Computed values

Q: What does r2SCAN and HSE06 give for monoclinic AgMg₃(CO₃)₄ in C2, No. 5 (remark: signs depend on the cell's orientation)?
A: The piezoelectric stress constant (e34) is 0.14 C m⁻² and the piezoelectric stress constant (e36) is -0.05 C m⁻².